Ge(100)-(2×1), with one OH and one H on each dimer, and every OH on the same side of the row, reaction O-H* + SiCl4 → O-SiCl3* + HCl (first ligand exchange), 1.28 nm² cell; r²SCAN+rVV10 (remark: this method missed its lab check on barriers); activation barrier from the adsorbed state 0.36 eV; E$_{TS}$ − E(separated reactants) -0.15 eV; backward barrier from the adsorbed products 0.84 eV; effective energy barrier including the desorption step (largest climb from any state to any later state) 0.39 eV
4H-SiC (P6$_3$mc, no. 186), gold on the silicon site (AuSi), 4H structure, Si h-site, defect charge -1, spin state S = 1, approximate point group Cs; HSE06 (remark: the ground state is unsure); total gold spin population 0.45 electrons; total carbon spin population 1.37 electrons; total silicon spin population 0.18 electrons
wurtzite AlN (P63mc), Si on Al's site next to a vacancy of Al, charge +1, spin 3/2, about C1 symmetry, nucleus: Al with 4 N at 1.87 to 1.89 Å, 1.88 Å from the atom with the most spin; HSE06 (remark: the ground state is unsure); aluminum-27 nuclear quadrupole coupling eQV_zz/h -3.32 MHz; electric field gradient asymmetry parameter 0.78; local spin population from Voronoi analysis 0.001 electrons; s-projected spin magnetization within the atom's PAW sphere -0.003 electrons; atomic p spin population ρ$_p$ (PAW sphere) -0.005 electrons; d contribution to the site's PAW-sphere spin magnetisation 0.004 electrons
one tin atom adsorbed on a 1T-phase PtSe$_2$ monolayer; transition-state theory on PBEsol with r²SCAN+rVV10's prefactor (remark: the same calculation in r2SCAN+rVV10 missed its lab check on barriers); per-path rate constant for hopping in the lowest-barrier direction at 25 °C 7.4e+08 s⁻¹; per-path rate constant for hopping in the lowest-barrier direction at 100 °C 3.6e+09 s⁻¹; per-path rate constant for hopping in the lowest-barrier direction at 250 °C 2.2e+10 s⁻¹; per-path rate constant for hopping in the lowest-barrier direction at 400 °C 5.9e+10 s⁻¹
diamond(111), with one H on each top C atom, Mo atom (in ClMoO2; bonded to 2 O and Cl, and to C of the surface) of the adsorbed product of the step C-H* + MoO2Cl2 → C-MoO2Cl* + HCl, coverage 1.14 per nm²; r²SCAN on r²SCAN+rVV10 geometries (remark: the product may have lower forms); Bader effective charge of molybdenum in the ground state 2.29 e
the reaction SiCHCH2* → CH2CH* + Si* on Al/Cu-terminated θ-CuAl2(101); harmonic transition-state theory on r²SCAN+rVV10//rev-vdW-DF2 (remark: the same calculation in rev-vdW-DF2 missed its lab check on barriers); log10 of the forward rate constant in s⁻¹ at 200 °C 4.6; log10 of the forward rate constant in s⁻¹ at 300 °C 6.1; log10 of the forward rate constant in s⁻¹ at 400 °C 7.2; log10 k$_b$ (s⁻¹ per site, unit coverages) at 300 °C 4.0
clean (100) surface of TiN, surface Ti atom (bonded to 5 N, and to F and W of the adsorbate; 0.1 Å above the adsorbate-free surface's top heavy atom; one of 2 alike) beside the adsorbed product of the step WF5* → WF4* + F* (earlier: WF6 dissociates at its bond to F), surface coverage 0.86 nm⁻²; PBEsol ΔSCF on r²SCAN+rVV10 geometries (remark: its lab check passed, but had no case like this; its calibration, in a metal, may not carry over; the product may have lower forms); Ti 2p3/2 BE (vs. E$_F$, one-point calibration to experiment) 454.76 eV
amorphous In-Zn oxide (In:Zn = 1:3), O atom (bonded to 2 In and 2 Zn; 3.34 Å from the defect) at interstitial H (charge +1; as a hydroxyl; nearest metals Zn at 2.4 Å, In at 2.5 Å, Zn at 2.5 Å, In at 2.6 Å and Zn at 3.0 Å); HSE06 on r²SCAN geometries (remark: such values missed their lab check; a learned potential made the glass); oxygen-17 quadrupolar coupling C_Q 1.22 MHz
a-InGaZnO (In:Ga:Zn = 2:3:1), O atom (bonded to 3 In and 1 Ga at 1.91 to 2.44 Å), quenched, defect-free, sample ID 8; HSE06 on r²SCAN geometries (remark: such values missed their lab check; a learned potential made the glass); oxygen-17 quadrupolar coupling C_Q 3.15 MHz
elementary step H$_2$* + F* -> HF* + H* on the Si-terminated HfSi(210) surface (axes b < c < a); optB88-vdW//rev-vdW-DF2 (remark: not checked against measurements); reaction energy E$_{rxn}$, non-interacting separate adsorbates 1.40 eV
V$_2$N (P$\bar{3}$1m, no. 162), vacancy-mediated molybdenum diffusion, substitutional on the V site, paired with a V vacancy, chemical potentials limited by the elemental phases or spontaneous vacancy formation, competing compounds neglected; RPBE on r²SCAN geometries (remark: the same calculation in r2SCAN missed its lab check; a lower path may be missing; diffusion in real samples may be far faster); V-rich activation energy for diffusion via equilibrium vacancies 4.84 eV; N-rich activation energy for diffusion via equilibrium vacancies 3.57 eV
GaN, nitrogen-site vacancy neighboring manganese on the gallium site (VN–MnGa), charge +1, spin 2, about Cs symmetry, nucleus: Ga with 4 N at 1.94 to 1.98 Å, 3.25 Å from the atom with the most spin; HSE06; ⁶⁹Ga nuclear quadrupole coupling eQV_zz/h 10.5 MHz; electric field gradient asymmetry parameter 0.22; local spin population from Voronoi analysis 0.007 electrons; s-projected spin magnetization within the atom's PAW sphere 0.004 electrons; atomic p spin population ρ$_p$ (PAW sphere) 0.005 electrons